Calculated properties

[DFT-LDA] AgLaO2 (space group R-3m), constrained to the KLaO2 lattice: lowest zone-center optical phonon frequency (negative if imaginary) = -67.05 cm⁻¹, ε∞ (isotropic average) = 5.710, orientationally averaged refractive index in the long-wavelength limit = 2.390
[DFT (PBE)] Zr6Co6CuZn16 (space group Fm-3m): formation enthalpy = -0.21 eV atom⁻¹
[SevenNet-l3i5 (machine-learned potential)] GaAlO3 (space group Cm), -1% biaxial strain in the (100) plane: E_strained − E_unstrained = 1.704 meV/atom, average of the two in-plane principal stresses (tension taken as positive) = -2.671 GPa
[MACE-MPA-0 (machine-learned potential)] Co2NiCu2 (space group R3m): bulk elastic modulus = 169 GPa
[DFT (PBE)] BaSrCaMgSi2O8 (space group P3m1), +3% uniaxial deformation along [0001], cell otherwise fixed: electron effective mass = 0.40 mₑ
[DFT (PBE)] GaAlB2N4 (space group P1), ordered P1 structure with 54% unlike-atom pairs (remark: doubtful: it includes the strain energy of another functional's geometry): relative energy vs. the Cm ordering with 54% heteroatomic pairs = -66.89 meV/atom
[DFT (PBE)] La2VAlO6 (space group P4/mmm): average volume per atom = 11.6 A^3/atom
[optB88-vdW] D022 VNi3 (space group I4/mmm): DOS within ~0.2 eV of EF = 0.706 states/eV per atom, mean Fermi speed = 2.661 10⁵ m/s
[r2SCAN meta-GGA] MgZn3O4 (space group P3m1), -2% isotropic strain within the (0001) plane: unit-cell parameter a = 3.186 Å, unit-cell edge length c = 10.57 Å, ρ_calc = 5.081 g cm⁻³, mean NN distance = 1.959 Å, shortest Zn–neighbor distance in the first coordination shell = 1.962 Å, maximum first-shell Zn–neighbour separation r_max = 1.972 Å
[DFT (PBE)] Ba4PbTi5O15 (space group P4/mmm), -1.5% strain applied along the [110] axis: average volume per atom = 12.8 A^3/atom
[PBE+D3] BiSbSTe2 (space group R3m) (remark: doubtful: it includes the strain energy of another functional's geometry): formation enthalpy = -0.22 eV atom⁻¹
[DFT-LDA] ScGaO3 (space group R32) (remark: doubtful: it includes the strain energy of another functional's geometry): formation enthalpy = -3.03 eV atom⁻¹